Simulation summary

monoclinic W2STe2Se [Cm, No. 8] by rVV10 (remark: doubtful: it relaxed to a cell whose proportions differ from the given one's by over 8%) -> incompressibility 47 GPa
monoclinic HgZn3Te4 [Cm, No. 8] by HSE06 -> crystal density 6.165 g/cm^3, ⟨dNN⟩ 2.684 Å, a-axis length 16.39 Å, unit cell dimension b 4.408 Å, lattice parameter c 7.638 Å, angle β between the conventional lattice vectors a and c 117.6 °
LaCoNiAs2 [I-4m2], -3% uniaxial strain along [001] by r2SCAN (remark: doubtful: it relaxed to a cell whose proportions differ from the given one's by over 8%) -> average volume per atom 17.5 Å3/atom
monoclinic Pb4SSe2Te [C2/m, No. 12] by r2SCAN (remark: doubtful) -> harmonic mean of the directional hole effective masses 0.148 m_e
trigonal CoAu2In2 [P3m1, No. 156] by PET-OMat-S (machine-learned potential) -> Hill shear modulus 22.09 GPa, VRH Young's modulus 61.01 GPa, C11 113.3 GPa, C12 82.08 GPa, C13 58.07 GPa, C33 143.5 GPa
rhombohedral SrPb3S4 [R-3m, No. 166], +1% [1-100] uniaxial strain by PET-OMAD-S (machine-learned potential) -> strain energy per atom 0.417 meV per atom, tension-positive uniaxial stress 0.512 GPa
trigonal AlIr2Sn2 [P-3m1, No. 164] by MACE-MPA-0 (machine-learned potential) -> Hill shear modulus 46.99 GPa, VRH Young's modulus 128.1 GPa, C11 204.0 GPa, C12 130.0 GPa, C13 122.5 GPa, C33 253.8 GPa
tetragonal MgYZn2Ga [I-4m2, No. 119] by PBEsol -> softest optical mode frequency at q = 0 (negative if unstable) 98.88 cm⁻¹
Al5P2SbAs2 [C2] by PBEsol -> average volume per atom 22.9 Å3/atom
CdSrICl3 [R3m] by DD-r2SCANH -> calculated minimum vertical band gap 4.232 eV
α-TiPt, (001)-plane biaxial strain: +2% by HSE06 -> DOS near EF (about ±0.2 eV) 0.668 states/eV per atom, average Fermi velocity 4.087 10⁵ m/s, strain energy per atom 15.26 meV per atom, mean in-plane stress σ∥ (positive = tensile) 7.417 GPa
monoclinic Li4AgAu3Se4 [C2/m, No. 12] by RS-DDH -> calculated minimum vertical band gap 2.847 eV
orthorhombic InGaPSb [Pmm2, No. 25] by HSE06 -> a-axis length 4.227 Å, unit cell dimension b 4.251 Å, lattice parameter c 12.07 Å, crystal density 5.165 g/cm^3, ⟨dNN⟩ 2.568 Å, min. Sb–1NN distance 2.627 Å
cubic AgAl7 [Fm-3m, No. 225] by PET-OMat-S (machine-learned potential) -> longitudinal acoustic velocity (polycrystalline average) 5.274 km s⁻¹, vt (polycrystal) 2.405 km s⁻¹, ΘD (elastic) 316.2 K
B4 MgSe, +0.75% [11-20] uniaxial strain by r2SCAN -> a-axis length 4.214 Å, lattice parameter c 6.792 Å, crystal density 3.267 g/cm^3, ⟨dNN⟩ 2.571 Å, min. Se–1NN distance 2.571 Å, maximum distance from Se to its first-shell neighbors 2.578 Å [measured: unstrained MgSe (hexagonal, P63mc): a = 4.145, c = 6.723 Å; unstrained MgSe (rock salt, Fm-3m): density 4.21 g/cm³]
LaRu2As2 [I4/mmm] by PET-OMAD-S (machine-learned potential) -> incompressibility 117 GPa
rhombohedral In3Ga2B2N7 [R3m, No. 160] by r2SCAN (remark: doubtful: two programs disagree under PBEsol) -> formation energy per atom -0.09 eV/atom
tetragonal AgAl3As2Te2 [P-4m2, No. 115], (100)-plane biaxial strain: +0.8% by r2SCAN -> softest optical mode frequency at q = 0 (negative if unstable) 33.95 cm⁻¹
orthorhombic V5Ir [Cmmm, No. 65] by PBEsol -> ΘD (elastic) 438.8 K
rhombohedral In2Sb2S3Se3 [R3m, No. 160], (0001)-plane biaxial strain: -2% by rVV10 -> strain energy per atom 6.527 meV per atom, mean in-plane stress σ∥ (positive = tensile) -2.068 GPa
LaSc3O6 [R3] by vdW-DF-C09 (remark: doubtful: it includes the strain energy of another functional's geometry) -> formation energy per atom -3.83 eV/atom
monoclinic NbTa2VC2 [Pm, No. 6] by PBEsol -> incompressibility 246 GPa
tetragonal LaPdZnSi2 [I-4m2, No. 119], in the LaPdZnGe2 lattice by HSE06 -> calculated E_gap 0.00 eV
monoclinic Ga8P3As4Sb [Pm, No. 6] by PBEsol+D3 (remark: doubtful: the gap is so narrow that the bands may be inverted) -> harmonic mean of the directional hole effective masses 0.103 m_e